Calculated properties

Sr$_3$Cu$_2$AgAs$_3$ [R32, #155] | DFT-LDA (remark: doubtful: it includes the strain energy of another functional's geometry) | enthalpy of mixing ΔH$_{mix}$ from the P$\bar{6}$m2 end members SrCuAs and SrAgAs: 0.400 meV/atom